* bixbyite In2O3 [Ia-3], Al on In's site next to Mo on In's site, charge +1, spin 1, on the In site with 6 O at a mean 2.18 Å and the In site with 6 O at a mean 2.19 Å, about C1 symmetry, nucleus: In with 6 O at 2.13 to 2.26 Å, 3.39 Å from the atom with the most spin: DD-PBE0 on HSE06 geometries quadrupole coupling eQVzz/h of ¹¹⁵In 134 MHz, net spin on the atom (in its Voronoi cell) 0.009 electrons